DFT results

Task: estimate the LDA on r2SCAN+rVV10 geometries result for a free-standing (001) film of 6 cation layers cut from monoclinic (P21/c) ZrO2 (2×1 cell, bare, doped with 1 La for Zr and 1 F for O per 54 Å² cell, dopants in the outermost cation layer) (remark: not checked against measurements).
Answer: La incorporation energy from hexagonal La2O3 and HF with monoclinic ZrO2 and H2O formed -2.492 eV per La and doping-induced shift of the dopant-side vacuum level relative to the far-side vacuum level -1.37 eV